{"formula": "Zr4O4Te3S", "sg": "Cm, No. 8", "xc": "SevenNet-0 (machine-learned potential)", "remark": "doubtful: it includes the strain energy of another functional's geometry", "mixing enthalpy with respect to P63mc ZrOTe and P63mc ZrOS [meV atom⁻¹]": 15.26}